r²SCAN+U run on Sr2AlV11O22 in Amm2 finished: number of electrons in occupied 3p states per Al atom = 0.7, DOS-weighted average of E − E_VBM over occupied Al 3p states = -5.48 eV, number of electrons in occupied 3d states per V atom = 3.0, DOS-weighted average of E − E_VBM over occupied V 3d states = -3.16 eV, number of electrons in occupied 2p states per O atom = 5.0, DOS-weighted average of E − E_VBM over occupied O 2p states = -4.59 eV
DFT-r2SCAN run on ScPtCu4 in F-43m finished: number of electrons in occupied 3d states per Sc atom = 1.9, centre of gravity of the occupied Sc 3d states with respect to the Fermi energy = -2.59 eV, number of electrons in occupied 5d states per Pt atom = 9.2, centre of gravity of the occupied Pt 5d states with respect to the Fermi energy = -3.11 eV, number of electrons in occupied 3d states per Cu atom = 9.7, centre of gravity of the occupied Cu 3d states with respect to the Fermi energy = -3.19 eV
DFT-r2SCAN run on Au4Sn in No. 12 finished: number of electrons in occupied 5d states per Au atom = 9.7, centre of gravity of the occupied Au 5d states with respect to the Fermi energy = -4.63 eV, number of electrons in occupied 5s states per Sn atom = 1.7, centre of gravity of the occupied Sn 5s states with respect to the Fermi energy = -7.27 eV, number of electrons in occupied 5p states per Sn atom = 2.8, centre of gravity of the occupied Sn 5p states with respect to the Fermi energy = -4.42 eV
DFT-r2SCAN run on MnPt4CuGa2 in No. 123 finished: number of electrons in occupied 3d states per Mn atom = 5.5, centre of gravity of the occupied Mn 3d states with respect to the Fermi energy = -3.30 eV, number of electrons in occupied 5d states per Pt atom = 9.1, centre of gravity of the occupied Pt 5d states with respect to the Fermi energy = -3.69 eV, number of electrons in occupied 3d states per Cu atom = 9.7, centre of gravity of the occupied Cu 3d states with respect to the Fermi energy = -2.58 eV
r²SCAN+rVV10 run on Zn3Te2Se in No. 9 finished: number of electrons in occupied 4p states per Se atom = 5.2, DOS-weighted average of E − E_VBM over occupied Se 4p states = -2.98 eV
r²SCAN+rVV10 run on La3BiTe2 in No. 71 finished: number of electrons in occupied 5d states per La atom = 2.1, number of electrons in occupied 4f states per La atom = 0.2, centre of gravity of the occupied La 4f states with respect to the Fermi energy = -1.94 eV, number of electrons in occupied 6s states per Bi atom = 1.5, centre of gravity of the occupied Bi 6s states with respect to the Fermi energy = -10.99 eV, number of electrons in occupied 6p states per Bi atom = 3.7
r²SCAN+rVV10 run on C10H9NO2Se in No. 2 finished: number of electrons in occupied 2p states per N atom = 3.2, DOS-weighted average of E − E_VBM over occupied N 2p states = -5.22 eV, number of electrons in occupied 4p states per Se atom = 3.6, DOS-weighted average of E − E_VBM over occupied Se 4p states = -3.02 eV
DFT-r2SCAN run on SrPtAl in No. 198 finished: number of electrons in occupied 5d states per Pt atom = 9.3, centre of gravity of the occupied Pt 5d states with respect to the Fermi energy = -3.47 eV, number of electrons in occupied 3p states per Al atom = 2.4, centre of gravity of the occupied Al 3p states with respect to the Fermi energy = -2.59 eV
DFT-r2SCAN run on La2Zn3Al5 in No. 72 finished: number of electrons in occupied 3p states per Al atom = 2.5, centre of gravity of the occupied Al 3p states with respect to the Fermi energy = -3.00 eV
DFT-r2SCAN run on K2Tl2SnO6 in No. 12 finished: number of electrons in occupied 5s states per Sn atom = 0.7, DOS-weighted average of E − E_VBM over occupied Sn 5s states = -5.63 eV, number of electrons in occupied 5p states per Sn atom = 0.9, DOS-weighted average of E − E_VBM over occupied Sn 5p states = -3.07 eV, number of electrons in occupied 2p states per O atom = 5.0, DOS-weighted average of E − E_VBM over occupied O 2p states = -1.72 eV
DFT-r2SCAN run on Y3Pt12Sn in P4/mmm finished: number of electrons in occupied 4d states per Y atom = 2.2, centre of gravity of the occupied Y 4d states with respect to the Fermi energy = -3.38 eV, number of electrons in occupied 5d states per Pt atom = 9.0, centre of gravity of the occupied Pt 5d states with respect to the Fermi energy = -3.10 eV, number of electrons in occupied 5s states per Sn atom = 1.4, centre of gravity of the occupied Sn 5s states with respect to the Fermi energy = -8.09 eV
DFT-r2SCAN run on MgGaIO6 in No. 163 finished: number of electrons in occupied 4s states per Ga atom = 0.5, DOS-weighted average of E − E_VBM over occupied Ga 4s states = -5.81 eV, number of electrons in occupied 4p states per Ga atom = 0.7, DOS-weighted average of E − E_VBM over occupied Ga 4p states = -3.89 eV, number of electrons in occupied 5p states per I atom = 1.4, DOS-weighted average of E − E_VBM over occupied I 5p states = -6.04 eV
DFT-r2SCAN run on FeCuSn4 in No. 140 finished: number of electrons in occupied 5p states per Sn atom = 2.6, centre of gravity of the occupied Sn 5p states with respect to the Fermi energy = -3.68 eV
DFT-r2SCAN run on BaAu2GaAl in No. 119 finished: number of electrons in occupied 5p states per Ba atom = 6.0, centre of gravity of the occupied Ba 5p states with respect to the Fermi energy = -13.49 eV, number of electrons in occupied 5d states per Au atom = 9.6, centre of gravity of the occupied Au 5d states with respect to the Fermi energy = -5.05 eV, number of electrons in occupied 4s states per Ga atom = 1.4, centre of gravity of the occupied Ga 4s states with respect to the Fermi energy = -6.19 eV
DFT-r2SCAN run on LiCm(CO3)2 in No. 15 finished: Cm 6d electron count per atom (filled states) = 1.1, center of gravity of occupied Cm 6d states relative to the valence band edge Ev = -4.53 eV, Cm 5f electron count per atom (filled states) = 7.1, center of gravity of occupied Cm 5f states relative to the valence band edge Ev = -1.11 eV, number of electrons in occupied 2p states per C atom = 1.4, DOS-weighted average of E − E_VBM over occupied C 2p states = -6.48 eV
DFT-r2SCAN run on zircon ErVO4 finished: number of electrons in occupied 5d states per Er atom = 1.1, DOS-weighted average of E − E_VBM over occupied Er 5d states = -2.65 eV, number of electrons in occupied 3d states per V atom = 2.9, DOS-weighted average of E − E_VBM over occupied V 3d states = -3.05 eV, number of electrons in occupied 2p states per O atom = 4.8, DOS-weighted average of E − E_VBM over occupied O 2p states = -1.98 eV
r²SCAN+rVV10 run on SbBO3 in P-1 finished: number of electrons in occupied 5s states per Sb atom = 1.6, DOS-weighted average of E − E_VBM over occupied Sb 5s states = -6.54 eV, number of electrons in occupied 5p states per Sb atom = 1.5, DOS-weighted average of E − E_VBM over occupied Sb 5p states = -4.45 eV, number of electrons in occupied 2p states per B atom = 1.0, DOS-weighted average of E − E_VBM over occupied B 2p states = -5.65 eV
r²SCAN+rVV10 run on NbTe3 in P21/m finished: number of electrons in occupied 4d states per Nb atom = 4.2, centre of gravity of the occupied Nb 4d states with respect to the Fermi energy = -3.04 eV, number of electrons in occupied 5s states per Te atom = 1.8, centre of gravity of the occupied Te 5s states with respect to the Fermi energy = -11.85 eV, number of electrons in occupied 5p states per Te atom = 4.1, centre of gravity of the occupied Te 5p states with respect to the Fermi energy = -3.57 eV
r²SCAN+rVV10 run on In2SnAs3 in No. 44 finished: number of electrons in occupied 5s states per In atom = 1.1, centre of gravity of the occupied In 5s states with respect to the Fermi energy = -6.64 eV, number of electrons in occupied 5p states per In atom = 1.7, number of electrons in occupied 5s states per Sn atom = 1.4, centre of gravity of the occupied Sn 5s states with respect to the Fermi energy = -8.02 eV, number of electrons in occupied 5p states per Sn atom = 2.2
DFT-r2SCAN run on Sr2Au3InAl4 in No. 115 finished: number of electrons in occupied 3p states per Al atom = 2.5, centre of gravity of the occupied Al 3p states with respect to the Fermi energy = -2.86 eV
r²SCAN+rVV10 run on Pb4SBr6 in No. 8 finished: number of electrons in occupied 6s states per Pb atom = 2.0, DOS-weighted average of E − E_VBM over occupied Pb 6s states = -6.69 eV, number of electrons in occupied 6p states per Pb atom = 1.4, number of electrons in occupied 3p states per S atom = 4.7, DOS-weighted average of E − E_VBM over occupied S 3p states = -1.04 eV, number of electrons in occupied 4p states per Br atom = 5.4
r²SCAN+U run on CoP2O7 in No. 14 finished: number of electrons in occupied 3d states per Co atom = 6.9, DOS-weighted average of E − E_VBM over occupied Co 3d states = -3.71 eV, number of electrons in occupied 3p states per P atom = 1.1, DOS-weighted average of E − E_VBM over occupied P 3p states = -5.40 eV, number of electrons in occupied 2p states per O atom = 4.9, DOS-weighted average of E − E_VBM over occupied O 2p states = -3.08 eV
DFT-r2SCAN run on Ru in No. 42 finished: number of electrons in occupied 4d states per Ru atom = 7.1, centre of gravity of the occupied Ru 4d states with respect to the Fermi energy = -3.26 eV
DFT-r2SCAN run on MnP-type RhAs finished: number of electrons in occupied 4d states per Rh atom = 8.2, centre of gravity of the occupied Rh 4d states with respect to the Fermi energy = -3.30 eV, number of electrons in occupied 4s states per As atom = 1.6, centre of gravity of the occupied As 4s states with respect to the Fermi energy = -12.29 eV, number of electrons in occupied 4p states per As atom = 3.3, centre of gravity of the occupied As 4p states with respect to the Fermi energy = -4.92 eV
DFT-r2SCAN run on Sc3Cu6Ga5 in Immm finished: number of electrons in occupied 4p states per Ga atom = 2.7, centre of gravity of the occupied Ga 4p states with respect to the Fermi energy = -3.08 eV
DFT-r2SCAN run on La(SeO3)Cl in No. 62 finished: number of electrons in occupied 5d states per La atom = 1.1, DOS-weighted average of E − E_VBM over occupied La 5d states = -2.40 eV, number of electrons in occupied 4f states per La atom = 0.2, DOS-weighted average of E − E_VBM over occupied La 4f states = -1.50 eV, number of electrons in occupied 4p states per Se atom = 2.1, DOS-weighted average of E − E_VBM over occupied Se 4p states = -4.38 eV
r²SCAN+rVV10 run on Li2S·5H2O in No. 63 finished: number of electrons in occupied 2p states per O atom = 5.0, DOS-weighted average of E − E_VBM over occupied O 2p states = -4.47 eV, number of electrons in occupied 1s states per H atom = 0.4, DOS-weighted average of E − E_VBM over occupied H 1s states = -7.27 eV, number of electrons in occupied 3p states per S atom = 5.1, DOS-weighted average of E − E_VBM over occupied S 3p states = -0.26 eV
r²SCAN+rVV10 run on PSeCl9 in No. 46 finished: number of electrons in occupied 3p states per P atom = 1.8, number of electrons in occupied 4p states per Se atom = 3.0, number of electrons in occupied 3p states per Cl atom = 5.2, DOS-weighted average of E − E_VBM over occupied Cl 3p states = -2.62 eV
DFT-r2SCAN run on Sc4CuGaO in No. 63 finished: number of electrons in occupied 4p states per Ga atom = 2.9, centre of gravity of the occupied Ga 4p states with respect to the Fermi energy = -1.90 eV, number of electrons in occupied 2p states per O atom = 4.9, centre of gravity of the occupied O 2p states with respect to the Fermi energy = -6.70 eV
DFT-r2SCAN run on KY(SeO4)2 in No. 12 finished: number of electrons in occupied 2p states per O atom = 4.9, DOS-weighted average of E − E_VBM over occupied O 2p states = -1.92 eV
DFT-r2SCAN run on Zr2NbRu in P4/mmm finished: number of electrons in occupied 4d states per Zr atom = 3.0, centre of gravity of the occupied Zr 4d states with respect to the Fermi energy = -2.06 eV, number of electrons in occupied 4d states per Nb atom = 4.3, centre of gravity of the occupied Nb 4d states with respect to the Fermi energy = -1.47 eV, number of electrons in occupied 4d states per Ru atom = 7.4, centre of gravity of the occupied Ru 4d states with respect to the Fermi energy = -2.52 eV
DFT-r2SCAN run on Hf4AlC2O in P-6m2 finished: number of electrons in occupied 5d states per Hf atom = 2.8, centre of gravity of the occupied Hf 5d states with respect to the Fermi energy = -3.28 eV, number of electrons in occupied 3p states per Al atom = 2.2, centre of gravity of the occupied Al 3p states with respect to the Fermi energy = -2.29 eV, number of electrons in occupied 2p states per C atom = 3.3, centre of gravity of the occupied C 2p states with respect to the Fermi energy = -3.84 eV